Simulation summary

Sr2AuP [Fm-3m] by HSE → computed band gap 0.91 eV
CsAuPb2 [Cmcm] by HSE → computed band gap 0.00 eV
RbMgScCl6 [P-31c] by HSE → computed band gap 5.78 eV
AgCoO2 (silver cobalt oxide) [P63/mmc] by r²SCAN+U → computed band gap 1.73 eV
NiCrV4O12 [P1] by HSE → computed band gap 1.49 eV
Sb4S5Cl2 [Pnma] by HSE → computed band gap 2.39 eV
CsLuAgSe3 [Cmcm] by HSE → computed band gap 0.00 eV
BaSr2TeO6 [R-3] by HSE → computed band gap 4.99 eV; vs measured: BaSr2TeO6 (phase not stated): optical gap 5.17 eV (powder, doped with Dy3+, x = 0.06, diffuse reflectance Tauc plot)
ordered Cs1.5Na0.5Re3C3N3S4 [Pmna] by HSE → computed band gap 2.95 eV
Rb2MnCl2F4 [I4/mmm] by r²SCAN+U → computed band gap 2.20 eV
SrRhZnGe2 [I-4m2] by r²SCAN → computed band gap 0.00 eV
La2GeI2 [P-3m1] by HSE → computed band gap 0.65 eV
C22H18N2O4 [P-1] by HSE → computed band gap 3.49 eV
ordered Cs0.5Rb1.5AgSb [Pm] by HSE → computed band gap 1.70 eV
NaCrF6 [P-1] by HSE → computed band gap 2.81 eV
BaYFe2O5 [P4/mmm] by HSE → computed band gap 1.63 eV
Li2C6H4O8S2·2H2O [P-1] by HSE → computed band gap 4.18 eV
K2ZrS4 [Pbca] by HSE → computed band gap 2.82 eV
Rb2LaAcSe4 [P2/m] by HSE → computed band gap 3.11 eV
Rb2MgHF3 [Immm] by r²SCAN → computed band gap 5.25 eV
Pa2Se4Cl [Ima2] by HSE → computed band gap 1.14 eV
ZrH2Se [R3m] by HSE → computed band gap 0.91 eV
Cs4SrHg3F12 [Im-3m] by HSE → computed band gap 3.41 eV
Ca2(CN2)I2 [C2/m] by HSE → computed band gap 4.94 eV